DFT results

gas-phase dissociative ionization e⁻ + TiCpMe2 → TiMe2 + Cp⁺ + 2 e⁻ | B2GP-PLYP-D3(BJ)//ωB97X-D3(BJ) (remark: not checked against measurements) | thermochemical reaction threshold ΔE(0 K): 12.45 eV